Simulation summary

Within r2SCAN, an ordinary carbon-carbon bond near the boundary between SiO$_{2}$ and the polar faces of the 4H polytype of SiC (model 4) (1.1 Å into the 4H-SiC from interface 1, the Si face, (0001), of 4H-SiC against SiO2, total charge +1, reaction: among the atoms of C-H-C, a step that breaks C-H and forms C-C and O-H) (remark: one path at one site in one model; a more direct path may be much lower; the products have a lower arrangement; only H's modes are counted; not checked against measurements) is found to have a ZPE correction to E$_{a}$,fwd with ordinary hydrogen (protium) of -0.111 eV, a zero-point vibrational energy (ZPVE) correction to the forward barrier height, deuterium case of -0.078 eV, a zero-point vibrational energy correction to the reverse activation barrier, ordinary hydrogen (¹H) of -0.144 eV, a ΔE$_{ZPE}$,rev (D) of -0.102 eV, a zero-point vibrational energy (ZPVE) correction to the energy of reaction, with H of 0.033 eV and a ZPE correction to the reaction energy (D) of 0.024 eV. an O vacancy near the interface of SiO2 on Si(110) (2.6 Å into the amorphous SiO2 from interface 1, total charge 0, reaction: Si-Si + a free H atom → Si• + H-Si, or a bridge of H) was studied in r2SCAN (remark: one path at one site in one model; only H's modes are counted, with one too many at the saddle; not checked against measurements), where its ZPE correction to E$_{a}$,fwd with ordinary hydrogen (protium) equals 0.126 eV, its zero-point vibrational energy (ZPVE) correction to the forward barrier height, deuterium case equals 0.089 eV, its zero-point vibrational energy correction to the reverse activation barrier, ordinary hydrogen (¹H) equals -0.049 eV, its ΔE$_{ZPE}$,rev (D) equals -0.035 eV, its zero-point vibrational energy (ZPVE) correction to the energy of reaction, with H equals 0.176 eV and its ZPE correction to the reaction energy (D) equals 0.124 eV. Ge dangling bond with two Ge and one O back bonds near the Ge(001)/HfO$_{2}$ interface (0.4 Å into the Ge from interface 2, the lower (001) face of Ge against HfO2, total charge 0, reaction: Ge-H → H in one of that atom's back bonds) was studied in r2SCAN (remark: one path at one site in one model; only H's modes are counted; not checked against measurements), where its ZPE correction to E$_{a}$,fwd with ordinary hydrogen (protium) equals -0.076 eV, its zero-point vibrational energy (ZPVE) correction to the forward barrier height, deuterium case equals -0.053 eV, its zero-point vibrational energy correction to the reverse activation barrier, ordinary hydrogen (¹H) equals -0.035 eV, its ΔE$_{ZPE}$,rev (D) equals -0.025 eV, its zero-point vibrational energy (ZPVE) correction to the energy of reaction, with H equals -0.040 eV and its ZPE correction to the reaction energy (D) equals -0.028 eV. Within r2SCAN, Si dangling bond with two Si and one O back bonds near the Si(001)/HfO$_{2}$ interface (0.6 Å into the Si from interface 2, the lower (001) face of Si against HfO2, total charge -1, reaction: Si-H → bare Si + H in a nearby bond) (remark: one path at one site in one model; a carrier stays in the bands, so the reacting atoms have another charge; only H's modes are counted; the same calculation in HSE06 missed its lab check) is found to have a ZPE correction to E$_{a}$,fwd with ordinary hydrogen (protium) of -0.055 eV, a zero-point vibrational energy (ZPVE) correction to the forward barrier height, deuterium case of -0.039 eV, a zero-point vibrational energy correction to the reverse activation barrier, ordinary hydrogen (¹H) of -0.049 eV, a ΔE$_{ZPE}$,rev (D) of -0.035 eV, a zero-point vibrational energy (ZPVE) correction to the energy of reaction, with H of -0.006 eV and a ZPE correction to the reaction energy (D) of -0.004 eV. Within r2SCAN, a regular near-interface Si-O bond for (100)-oriented orthorhombic HfO$_{2}$ on amorphous SiO$_{2}$ (0.6 Å into the amorphous SiO2 from interface 1, total charge 0, reaction: Si-O + H2 → Si-H + H-O) (remark: one path at one site in one model; may include a change elsewhere in the stack; only H's modes are counted; not checked against measurements) is found to have a ZPE correction to E$_{a}$,fwd with ordinary hydrogen (protium) of 0.132 eV, a zero-point vibrational energy (ZPVE) correction to the forward barrier height, deuterium case of 0.094 eV, a zero-point vibrational energy correction to the reverse activation barrier, ordinary hydrogen (¹H) of -0.101 eV, a ΔE$_{ZPE}$,rev (D) of -0.071 eV, a zero-point vibrational energy (ZPVE) correction to the energy of reaction, with H of 0.233 eV and a ZPE correction to the reaction energy (D) of 0.165 eV. a vacant N site near the interface of Si$_{3}$N$_{4}$ on both polar faces of Al$_{0.25}$Ga$_{0.75}$N (5.8 Å into the Al0.25Ga0.75N from interface 2, the N face, (000-1), of Al0.25Ga0.75N against Si3N4, total charge +2, reaction: H in the N vacancy → the vacancy + H on a nearby anion) was studied in r2SCAN (remark: one path at one site in one model; the products have a lower arrangement; only H's modes are counted; not checked against measurements), where its ZPE correction to E$_{a}$,fwd with ordinary hydrogen (protium) equals -0.016 eV, its zero-point vibrational energy (ZPVE) correction to the forward barrier height, deuterium case equals -0.011 eV, its zero-point vibrational energy correction to the reverse activation barrier, ordinary hydrogen (¹H) equals -0.157 eV, its ΔE$_{ZPE}$,rev (D) equals -0.111 eV, its zero-point vibrational energy (ZPVE) correction to the energy of reaction, with H equals 0.141 eV and its ZPE correction to the reaction energy (D) equals 0.100 eV. an O vacancy near the interface of SiO$_{2}$ on Si$_{0.75}$Ge$_{0.25}$(001) strained to Si (2.0 Å into the amorphous SiO2 from interface 1, total charge 0, reaction: Si-Si + NH3 → Si-NH2 + H-Si) was studied in r2SCAN (remark: one path at one site in one model; an end point may not be fully relaxed; may include a change elsewhere in the stack; more than one step, with one saddle converged; the path dips below its end; only H's modes are counted, with one too many at the saddle; not checked against measurements), where its ZPE correction to E$_{a}$,fwd with ordinary hydrogen (protium) equals -0.066 eV, its zero-point vibrational energy (ZPVE) correction to the forward barrier height, deuterium case equals -0.046 eV, its zero-point vibrational energy correction to the reverse activation barrier, ordinary hydrogen (¹H) equals 0.033 eV, its ΔE$_{ZPE}$,rev (D) equals 0.023 eV, its zero-point vibrational energy (ZPVE) correction to the energy of reaction, with H equals -0.098 eV and its ZPE correction to the reaction energy (D) equals -0.070 eV. Within r2SCAN, a threefold-coordinated In atom (two P neighbors, one O neighbor, one dangling bond) near the Al$_{2}$O$_{3}$/In-terminated InP(001) interface (0.4 Å into the InP from interface 2, the lower cation-terminated (001) face of InP against Al2O3, total charge 0, reaction: In• + HCl → In-Cl + H) (remark: one path at one site in one model; the released atom ends up bonded, not free; may include a change elsewhere in the stack; only H's modes are counted; not checked against measurements) is found to have a ZPE correction to E$_{a}$,fwd with ordinary hydrogen (protium) of -0.113 eV, a zero-point vibrational energy (ZPVE) correction to the forward barrier height, deuterium case of -0.080 eV, a zero-point vibrational energy correction to the reverse activation barrier, ordinary hydrogen (¹H) of -0.141 eV, a ΔE$_{ZPE}$,rev (D) of -0.100 eV, a zero-point vibrational energy (ZPVE) correction to the energy of reaction, with H of 0.028 eV and a ZPE correction to the reaction energy (D) of 0.020 eV.